Calculated properties

| compound | symmetry | system | theory | remark | vacuum work function [eV] |
|---|---|---|---|---|---|
| Au2InSb(010) slab | P2_1/m, no. 11 | 8.6 Å film | PBE | - | 4.21 |
| FeNi3S4 | - | sheet | LDA | - | 5.12 |
| MoSi(001) slab | P2_13, no. 198 | 4.8 Å film | r2SCAN | doubtful | 4.66 |
| TmZn | Pm-3m | (110) surface, 4.9 Å film | LDA | - | 3.38 |
| GeGaSbTe4 | - | Sn atom occupying a Ge lattice site in a sheet, 1 in 4 | PBE | doubtful | 4.75 |
| NiSi | - | (001) film, about 11 Å thick, with Pt for the outermost Ni | PBEsol | - | 4.65 |
| W2Mo(110) slab | Cmme, no. 67 | 6.4 Å film | PBEsol | - | 4.45 |
| NbAs2(100) slab | C2/m, no. 12 | 16.3 Å film | PBEsol | - | 4.69 |